With optB88-vdW//rev-vdW-DF2, we obtain for the reaction Ru(cod)(CO)3* → Ru(cod)(CO)2* + CO* on Ru(0001) precovered with 7.5 CO per nm² (1.59 nm² cell, cod: 1,5-cyclooctadiene) (remark: the same calculation in rev-vdW-DF2 missed its lab check on clean surfaces' barriers; the clean surface's value is doubtful; the top lies below the separated reactants or products) a transition-state energy relative to that on the clean surface, both referenced to the gas phase of 0.67 eV. Calculations on the reaction CH3CH(CH3)OH* → CH3C(CH3)OH* + H* on Mo(110) precovered with 2.3 (Cp) per nm² (1.75 nm² cell) with RPBE//rev-vdW-DF2 (remark: the clean surface's cell may differ in width) yield a transition-state energy relative to that on the clean surface, both referenced to the gas phase of 0.72 eV.